Si2Cl6 adsorbed on Si-terminated PtSi(011) (axes b < a < c) precovered with 5.7 Cl per nm² (1.58 nm² cell) was studied in rev-vdW-DF2 (remark: the surface itself rearranges), where its intramolecular Cl–Si bond length of the adsorbed species equals 2.05 Å and its Si–Si bond distance in the adsorbate equals 2.34 Å.